aluminum nitride, Sc–N complex (Sc_Al–N_i), charge +2, spin 1/2, about Cs symmetry, nucleus: Sc with 6 N at 2.00 to 2.34 Å, part of the defect, 2.33 Å from the atom with the most spin by PBEsol on HSE06 geometries → net spin on the atom (in its Voronoi cell) 0.033 electrons